First-principles data

Formula  System  Functional  Remark  Eigenvalue of the ¹³⁹La hyperfine interaction tensor with the smallest absolute value [MHz]  Principal ¹³⁹La hyperfine coupling of second-largest magnitude [MHz]  Principal ¹³⁹La hyperfine coupling of largest magnitude [MHz]
A-type La2O3  aluminum atom occupying a lanthanum lattice site next to an oxygen vacancy, charge -2, spin 1, on the O site with 4 La at a mean 2.39 Å, about C1 symmetry, nucleus: La with 6 O at 2.38 to 2.85 Å, 3.92 Å from the atom with the most spin  HSE06  hardly checked against measurements for such a metal; the ground state is unsure; probably depends on the cell's size; the orbital term is left out, and may be large; the isotropic part lacks core polarization  27.1  28.6  48.8